Calculated properties

crystal  space group  system  theory  remark  result
CuCo2(PO4)2  P-1  -  r2SCAN+U and HSE06  -  highest polar longitudinal optical phonon frequency 1169 cm⁻¹
LaAgO2  P63/mmc  -  DFT (r2SCAN)  -  computed energy gap 3.31 eV
Sn2P3O10  P21/m  -  DFT (r2SCAN)  has imaginary modes; may be too low, without LO-TO splitting  upper limit of the phonon spectrum 1176 cm⁻¹
AgZnF3  R-3c  -  DFT (r2SCAN)  has imaginary modes  most imaginary phonon frequency -35 cm⁻¹; upper limit of the phonon spectrum 514 cm⁻¹
Ca4Hf4O11  Pm  CB electrons  r2SCAN with spin–orbit coupling  The undoped crystal's own electrons and holes change the coefficient by 10 μV/K or more up to 10¹⁸ per cm³ at 900 K, and the second set's often at heavier doping and lower temperature too. Those values hang on the gap, and on giving electrons and holes the same relaxation time. r2SCAN usually makes a gap too narrow. HSE06 gives these bands a gap of 1.52 eV  thermopower S with 1e+18 carriers/cm³ at 900 K -458 uV/K; thermopower S with 1e+19 carriers/cm³ at 900 K -474 uV/K; thermopower S with 1e+20 carriers/cm³ at 900 K -285 uV/K; thermopower S with 1e+21 carriers/cm³ at 900 K -127 uV/K
La3ONSe2  C2/m  -  DFT (r2SCAN)  -  average self-force constant of La 159 N/m; average self-force constant of O 108 N/m; average self-force constant of N 150 N/m; average self-force constant of Se 77 N/m
BaMg2(AsO4)2  R-3  at 300 K  DFT (r2SCAN)  -  frequency below which phonons contribute 50% of κL in 100 nm grains 108 cm⁻¹; frequency below which phonons contribute 90% of κL in 100 nm grains 340 cm⁻¹
CaInGaF6  P312  -  DFT (r2SCAN)  -  high-frequency dielectric constant ε∞ 2.42; ionic permittivity 10.1; refractive index (RI) 1.56; birefringence 0.007; sub-bandgap reflectance 0.047; electronic polarizability 12.0 Å³ per formula unit